Compound	Space group	lab value	Theory	Result
BaCu2Sb2	#139	-	r2SCAN	interband contribution to ε2 at 3 eV 13; interband contribution to ε2 at 5 eV 7.1
V4AgGaC2	#187	-	r2SCAN	volume-normalized absorption cross section of a small nanosphere in water (400–700 nm) 14 μm²/μm³; volume-normalized absorption cross section of a small nanosphere in water (700–1350 nm) 4.9 μm²/μm³
Cs3La2US6	#12	-	HSE06	theoretical lowest direct bandgap 0.93 eV
Zr3Ti4	#176	-	r2SCAN	PDOS(EF) of zirconium 4d orbitals per eV per atom of Zr 0.85; PDOS(EF) of titanium 3d orbitals per eV per atom of Ti 1.11
T2-phase Ta5GeB2	-	-	r2SCAN	DOS(EF) 0.30 per eV per atom
Na2UTe2O10	C2/m	-	r2SCAN	average electron effective mass 20.00 m_e
La6Co2Au	#71	-	r2SCAN	electronic density of states N(EF) with SO coupling 0.82 per eV per atom
CaPdGaGe2	I-4m2	-	r2SCAN	Ge 4s orbital occupancy per atom 1.3; occupied Ge 4s band center relative to the Fermi level -9.41 eV; Ge 4p orbital occupancy per atom 3.1; occupied Ge 4p band center relative to the Fermi level -3.71 eV
Hg4Te3S	#160	-	HSE06	theoretical SOC-corrected band gap 0.00 eV
CaPd4In2Ga	R-3m	-	r2SCAN	plasma frequency ωp 5.83 eV; √⟨v_F²⟩ 8.47 ×10⁵ m/s; ρ0λ product 13.1 ×10⁻¹⁶ Ω m²; minimum plasma energy ħω_p 4.63 eV; maximum plasma energy ħω_p 6.34 eV; resistivity × MFP along the best axis 11.2 ×10⁻¹⁶ Ω m²
K2Cu3As4O12	#12	-	r2SCAN	m*_DOS (electrons) 6.3 m_e; NC (300 K) 4e+20 cm⁻³; energy distance to the next-lowest conduction band with the same spin orientation 0.16 eV; valence-band hole effective mass 4.6 m_e; DOS effective mass m*_DOS (holes) 7.5 m_e; 300 K effective density of valence-band states NV 5.2e+20 cm⁻³
CaHfPt	#129	-	r2SCAN	interband contribution to ε2 at 3 eV 4.6; interband contribution to ε2 at 5 eV 7.7
MgCu2Au2	#12	-	r2SCAN	CIE 1976 lightness 86; CIE 1976 a* coordinate 7; colour coordinate b* 16; chroma (C*ab) 17
C20H22Mo2N2O8	#2	-	r2SCAN+rVV10	⟨q_Bader⟩(N) -1.33 e; ⟨q_Bader⟩(H) 0.07 e; ⟨q_Bader⟩(Mo) 1.49 e; ⟨q_Bader⟩(C) 0.41 e; ⟨q_Bader⟩(O) -1.24 e
BaMn3(PO4)3	#74	-	r2SCAN+U	B/G ratio 2.29; P-wave velocity VP 6.43 km/s; S-wave velocity VS 3.37 km/s; mean sound speed 3.77 km/s; θ_Debye 479 K; κL,min 1.3 W/m·K
Y3RhGe3	#12	-	r2SCAN	average Bader volume per Y atom 16.5 Å³; average Bader volume per Rh atom 21.7 Å³; average Bader volume per Ge atom 25.8 Å³
La2Ni4BiSb3	#115	-	r2SCAN	PDOS(EF) of antimony 5p orbitals per eV per atom of Sb 0.28
La2CoAuC	P4/mmm	-	r2SCAN	DOS(EF) 0.46 per eV per atom
Co7Ga3	#12	-	r2SCAN	plasma frequency ωp 5.40 eV; √⟨v_F²⟩ 5.21 ×10⁵ m/s; ρ0λ product 11.9 ×10⁻¹⁶ Ω m²; minimum plasma energy ħω_p 4.98 eV; maximum plasma energy ħω_p 5.77 eV; resistivity × MFP along the best axis 9.17 ×10⁻¹⁶ Ω m²
RhPd3Pt3	#148	-	r2SCAN	plasma frequency ωp 4.84 eV; √⟨v_F²⟩ 3.39 ×10⁵ m/s; ρ0λ product 8.83 ×10⁻¹⁶ Ω m²; minimum plasma energy ħω_p 4.82 eV; maximum plasma energy ħω_p 4.88 eV; resistivity × MFP along the best axis 8.39 ×10⁻¹⁶ Ω m²
Ti3Cu4Sn4	#71	-	HSE06	largest sphere-integrated Ti moment magnitude 0.83 μB
nickel(II) selenate (NiSeO4)	#31	NiSeO4 (phase not stated): Néel temperature = 27 K	r2SCAN+U	AFM–PM transition temperature TN 32 K; mean-field ordering temperature 51 K; paramagnetic Curie–Weiss temperature -70 K; magnon energy bandwidth 16 meV; max. magnon speed 8.2 km/s
NaCuCrS3	#11	-	r2SCAN	cell volume per atom 18 A^3/atom
Ca8Pt2Au3	#65	-	r2SCAN	interband contribution to ε2 at 3 eV 3.7; interband contribution to ε2 at 5 eV 4.3